First-principles data

DFT (PBEsol) gives a single Mo adatom on Ru(0001) with Si in a quarter of its top layer (remark: the added element's arrangement is assumed) a nearest-neighbor Ru distance at the saddle point of the minimum-barrier hop of 2.25 Å, an elevation above the unadsorbed surface's outermost atom at the activated state of the easiest hop of 1.66 Å, a q_Bader(TS), lowest-barrier hop of 0.46 e and an adatom local spin magnetic moment, magnitude, by Hirshfeld analysis at the saddle of the minimum-barrier hop of 0.00 Bohr magnetons.
rev-vdW-DF2 predicts that a single Ru atom adsorbed on clean RuAl(110) (remark: functionals disagree on its spin) has an adatom–Ru bond length (shortest) at the most stable site of 2.33 Å, a vertical adatom height in the most favourable adsorption site, referenced to the clean surface's outermost atom of 1.62 Å, a Bader partial charge at the energetically preferred site of -0.68 e and an absolute Hirshfeld spin moment of the adatom at its most stable site of 0.00 Bohr magnetons.